W(110), with half a layer of O in threefold hollows (2×1) versus methylated amorphous SiO2 (a model of SiOCH), with 2.8 Si-CH3 and 1.4 OH per nm², initial uptake of bis(ethylcyclopentadienyl)ruthenium with no inhibitor, precursor at 10 Pa by transition-state theory on r2SCAN+rVV10 (no better than guessing on published processes) (remark: this method missed its lab check on sticking probabilities; first steps on ideal surfaces, not a film's selectivity; one patch of a glass that a learned potential made; the slab may have a lower form; this approach missed its lab check on selectivity; uptake on O-covered W may be too high; uptake on SiOCH may be too high) -> log₁₀ of the ratio of uptake rates, O-covered W to SiOCH, at 250 °C 18.4, log₁₀ of the ratio of uptake rates, O-covered W to SiOCH, at 350 °C 15.0